DFT results

[PBEsol+D3(BJ)] Sb2Te3 [R-3m], sheet, 2 layers: electron affinity χ = 4.19 eV
[DFT-PBEsol] Mg2Zn3Te5 [Imm2], (100) surface, 6.6 Å film: electron affinity χ = 3.66 eV
[PBE0@PBE] AlB2GaN4 [P3m1, no. 156], (11-20) face, film 7.2 angstroms in thickness: electron affinity χ = 2.24 eV
[RPBE] rock-salt silver monochloride, (1 1 0) face, film 11.9 angstroms in thickness: electron affinity χ = 4.40 eV [measured: AgCl (Fm-3m): electron affinity = 3 eV]
[PBE0@PBE] wurtzite magnesium telluride [P6_3mc, no. 186], (11-20) face, film 9.1 angstroms in thickness: electron affinity χ = 2.61 eV
[DFT-PBEsol] Mg3O4Zn [R-3m, no. 166], (11-20) face, film 6.0 angstroms in thickness: electron affinity χ = 3.37 eV
[HSE06@PBE] ZnSnO3 [C2/m], (100) surface, 12.6 Å film: electron affinity χ = 5.38 eV
[DFT (r2SCAN)] CrCl3, sheet (remark: doubtful): electron affinity χ = 5.19 eV
[DFT (LDA)] BiSbN2F2 [C2/c], sheet, 1 layer: electron affinity χ = 5.05 eV
[DFT (r2SCAN)] MoN2O2Ti [C2/m, no. 12], (0 0 1) face, film 6.3 angstroms in thickness: electron affinity χ = 4.87 eV
[SCAN] CdHgSeTe [R3m, no. 160], (11-20) face, film 4.6 angstroms in thickness: electron affinity χ = 3.84 eV
[DFT (r2SCAN)] Sb4SeTe5 [Cm], (010) surface, 8.5 Å film: electron affinity χ = 4.07 eV